Simulation summary

Crystal; Space group; Case; Theory; Remark; Result
CsF2 (001) surface; I4/mmm; 10.7 Å thin film; DFT-r2SCAN; -; WF 7.16 eV
Ca2Pt2Cd; Immm; -; DFT-PBEsol; -; calculated Eg 0.00 eV
Zr2RhPt3Si4; P-4m2; W substituting for Zr, 1 in 8; DFT-PBEsol; -; DOS within ~0.4 eV of EF 0.353 states/eV per atom
Ir6CoGa5; Immm; neutral vacancy on the Ga sublattice (site 2 of 3), cell size N_atoms = 24; DFT-r2SCAN; -; "DOS within ~0.4 eV of EF 0.395 states/eV per atom; spin polarisation in the vicinity of the Fermi level -13.50 %; M_tot per cell 4.472 μB; largest atomic spin magnetic moment 1.942 μB"
SrAl2As2; R-3m; Ge at the Al position, 1 in every 14 substituted; BEEF-vdW; -; "M_tot per cell 0.997 μB; largest atomic spin magnetic moment 0.111 μB"
GaAl5As3Sb3; P3m1; Se at the As position (next to 3 Al and 1 Ga), 1 in every 12 substituted; DFT-r2SCAN; -; "lattice parameter along the a axis 4.210 angstrom; unit-cell edge length c 20.52 angstrom; ⟨dNN⟩ (dopant site, 4-fold coordination) 2.633 angstrom; change in cell volume per atom 0.552 %"
Zn2HfO4; Imma; neutral vacancy on the Hf sublattice, cell size N_atoms = 28; DFT-r2SCAN; -; "average outward relaxation of the first-neighbor shell around the defect 0.184 angstrom; maximum host-atom displacement 0.235 angstrom"
ZrMnRh2; P4/mmm; neutral vacancy on the Rh sublattice, cell size N_atoms = 32; DFT-r2SCAN; "not the ground state; doubtful: the result may have an error that comes from the set-up or the analysis"; largest atomic spin magnetic moment 4.163 μB
UFe2B6; Immm; Ni substituting for Fe, 16.7% Ni; DFT-PBEsol; -; "DOS within ~0.4 eV of EF 0.756 states/eV per atom; spin polarisation in the vicinity of the Fermi level 14.61 %; M_tot per cell 2.547 μB; largest atomic spin magnetic moment 0.653 μB"
Cd5ZnSe6; P1; neutral vacancy on the Se sublattice (site 4 of 6), 24-atom supercell, elemental reference states; DFT-PBEsol; -; formation energy E_f 2.76 eV
InSnBi; -; (100)-oriented film, ~9 Å thick, outermost In replaced by Hg; DFT-PBEsol; -; "mean nearest-neighbor separation 3.112 angstrom; thickness excluding van der Waals radii 6.871 angstrom; nearest-neighbour distance from a substitution site to the rest of the slab 2.991 angstrom"
Rb2PBr5; I4mm; -; WC; -; electron band mass 0.65 m0
UBiTe (101) surface; P4/nmm; 7.8 Å thin film; DFT-r2SCAN; -; calculated Eg 0.00 eV
Ru2Si; Pnma; -; DFT-HSE06; -; DOS within ~0.4 eV of EF 0.508 states/eV per atom
CaMg5Sc4; P4/mmm; -; rev-vdW-DF2; -; DOS within ~0.4 eV of EF 1.025 states/eV per atom
Ga2AlP3 (010) surface; Cc; 11.6 Å thin film; DFT-HSE06; -; electron affinity χ 4.06 eV
HfNH; F-43m; As at the N position, x_As = 5%; DFT-HSE06; -; "lattice parameter along the a axis 4.985 angstrom; ⟨dNN⟩ (dopant site, 4-fold coordination) 2.478 angstrom; change in cell volume per atom 3.333 %"
TiRh4ZnInGa; I-4m2; -; PET-MAD-S 1.6 (machine-learned potential); -; volume 14.5 Å³/atom
PbSn2S2Se; Cmc21; -; DFT (LDA); -; calculated Eg 0.77 eV
Nb2Mo6CN7; P3m1; -; mBEEF; doubtful: it includes the strain energy of another functional's geometry; formation energy per atom -0.53 eV per atom
Pt6Cu5As; Immm; neutral Pt-on-Cu antisite (site 1 of 3), 36-atom cell; r2SCAN+SOC; -; DOS within ~0.4 eV of EF 0.474 states/eV per atom
RbSe; P31m; Cs at the Rb position (site 1 of 2), 1 in every 18 substituted; evGW0@r2SCAN; -; "calculated largest energy gap near the Fermi level 3.150 eV; calculated energy gap between occupied and unoccupied states 3.150 eV"
gamma-Ti3O5; -; S at the O position (site 1 of 3), 1 in every 20 substituted; GFN1-xTB (tight binding); -; DOS within ~0.4 eV of EF 1.425 states/eV per atom
HfSb2; I4/mcm; Zr at the Hf position, 1 in every 8 substituted; DFT-r2SCAN; -; DOS within ~0.4 eV of EF 0.279 states/eV per atom